First-principles data

At the r²SCANh level, tetragonal Li₄SiS₄ in I4̄2m shows a magnetic moment of 0.00 μB/atom.
At the PBE level, monoclinic Al₃Mn₂Si in C2 shows a formation energy of -0.26 eV/atom.
According to r²SCAN, Cs2Pb3S4 in R3 has a crystallographic density D_x of 4.63 g cm⁻³ and a cohesive energy of 3.18 eV/atom.
According to r²SCAN+U, tetragonal MnRb₂Cl₄ in I4/mmm has a maximum local magnetic moment of 4.47 μB, a magnetisation μ_0M of 0.00 T and a min(E_non-FM) − E_FM of -29 meV per magnetic atom. Experimentally, MnRb2Cl4 (I4/mmm) has an ordered moment of 4.4 μB (tetragonal, for Mn, 4.2 K).
According to PBE, NdB4 in P4/mbm has a crystallographic density D_x of 5.77 g cm⁻³, a decomposition energy ΔE_d (compound minus competing phases) of -72 meV atom⁻¹ and a DOS at E_F of 0.10 per eV per atom. Measurements on it find a density of 5.83 g/cm³ (tetragonal, theoretical density from lattice).
At the r²SCAN+rVV10 level, YXeBr3 in I4132 shows a crystallographic density D_x of 3.97 g cm⁻³ and a cohesive energy of 3.49 eV/atom.
According to r²SCAN, cubic InNi₄Tm in F4̄3m has a crystallographic density D_x of 10.34 g cm⁻³, a decomposition energy ΔE_d (compound minus competing phases) of -42 meV atom⁻¹ and a DOS at E_F of 0.75 per eV per atom.
According to HSE06, tetragonal SnMgRb₂Se₄ in I4̄2m has a calculated minimum direct band gap of 2.95 eV.